DFT results

| crystal | symmetry | case | theory | lowest of the three local vibrational mode energies of Ar (host atoms fixed) [meV] | second-lowest of the three local vibrational mode energies of Ar (host atoms fixed) [meV] | energy of the highest of the three local vibrational modes of Ar in a frozen host lattice [meV] |
|---|---|---|---|---|---|---|
| RhSi | Pnma | interstitial Ar, another low site, Ar takes a site of Si and pushes that atom out, Ar next to 6 Rh and 1 Si, host Si displaced off the lattice sites, 0.51 Å from the nearest ideal Si site | r2SCAN | 27 | 27 | 38 |